formula; space group; case; theory; result
LiTiCoSi; F-43m; -; DFT-r2SCAN; calculated bandgap energy 1.5 eV
NdGd3Ge4O14; R-3m; temperature: 300; DFT-r2SCAN; "four-phonon contribution to the total scattering rate of heat-carrying phonons at room temperature (BTE, r2SCAN) 15.5 %; phonon mean free path at 50% cumulative lattice thermal conductivity at room temperature (BTE, r2SCAN) 25.2 nm"